crystal & symmetry & system & method & surface energy [J/m2] \\
\hline
Hg4SeS3 & Pmn21 & (110) surface & r2SCAN+rVV10 & 0.27 \\
Hf2CuSi4 & Cmcm & (111) surface & DFT-r2SCAN & 1.90 \\